NaAlSi (space group P4/nmm) by revTPSS => DOS near EF (about ±0.4 eV) 0.143 states/eV per atom
Al2Zr4CN (space group P-3m1), neutral Va_{Zr} (next to 3 C), 32-atom host supercell by DFT (PBEsol) => DOS near EF (about ±0.4 eV) 0.515 states/eV per atom